Task: estimate the MACE-MPA-0 (machine-learned potential) result for AlGaBP3 (C222_1).
Answer: Debye temperature derived from elastic moduli 477.6 K

Task: estimate the PBE result for InCuPd (P3m1).
Answer: formation energy -0.2 eV per atom

Q: What does PBE give for RuSbAs (Pmn2_1) (-2% equibiaxial strain in (010))?
A: The strain energy per atom is 15.15 meV/atom and the direction-averaged in-plane stress σip (positive for tension) is -6.346 GPa.

Q: What does PBEsol give for HfFe2SrO6 (R32) (at the lattice parameters of SrAl2HfO6)?
A: The average nearest-neighbor distance is 1.954 angstrom and the average distance from the Fe site to its 6 nearest neighbors is 1.911 angstrom.

Q: What does PBEsol give for ordered Ta1.5Nb0.5Se5 (Pm)?
A: The crystallographic density Dx is 5.459 g cm⁻³, the average nearest-neighbor distance is 2.379 angstrom, the a-axis lattice constant is 5.992 angstrom, the b is 4.745 angstrom, the length of lattice vector c is 15.25 angstrom and the β (conventional cell) is 90.04 degrees.

Experiment gives Pt3Mn (Pm-3m) at ambient pressure an ordered moment of 3.72 μB (for Mn, Mn site, incompletely ordered alloy, polarized neutron diffraction).
Q: What does r²SCAN give for L12 Pt3Mn (Pm-3m) (pressurized to 6 GPa)?
A: The electronic density of states near the Fermi level (within about 0.2 eV) is 0.686 states/eV per atom, the mean Fermi velocity ⟨vF⟩ is 4.880 10⁵ m/s, the spin polarisation of the electronic states near the Fermi level is 22.54 % and the maximum site-projected spin moment is 4.013 Bohr magnetons.

Q: What does SevenNet-0 (machine-learned potential) give for SnSrTi2O6 (Fm-3m)?
A: The aggregate compressional wave velocity VP is 7.293 km/s, the S-wave velocity of the polycrystalline material is 4.064 km/s and the Debye temperature derived from elastic moduli is 583.8 K.

Task: estimate the PBEsol result for Fe2CoNi3B6 (Amm2) (-2.25% biaxial strain in the (010) plane).
Answer: electronic density of states near the Fermi level (within about 0.4 eV) 0.503 states/eV per atom, spin polarisation of the electronic states near the Fermi level -12.97 %, maximum site-projected spin moment 0.917 Bohr magnetons, strain energy per atom 10.31 meV/atom and direction-averaged in-plane stress σip (positive for tension) -9.323 GPa

Task: estimate the PET-OMat-S (machine-learned potential) result for ideal β-cristobalite GeO2 (Fd-3m) (-2% biaxial strain in the (110) plane).
Answer: strain energy per atom 8.747 meV/atom and direction-averaged in-plane stress σip (positive for tension) -3.319 GPa

Task: estimate the PBE+D3 result for InGa3Se3S (P3m1) (at 3 GPa).
Answer: calculated minimum direct band gap 0.738 eV

Q: What does HSE06 give for VScF6 (P-31m)?
A: The maximum site-projected spin moment is 1.551 Bohr magnetons.

Task: estimate the PBEsol result for Sr2HfZrO6 (Amm2).
Answer: formation energy -3.4 eV per atom